An O atom (bonded to 1 In, 1 Ga and 2 Zn at 1.89 to 2.25 Å) in melt-quenched amorphous InGaZnO4 (quench rate 3 K/ps) (pristine structure from quench run 2) was studied in LAK on r²SCAN geometries (remark: such values missed their lab check; a learned potential made the glass), where its C_Q(¹⁷O) equals -1.81 MHz.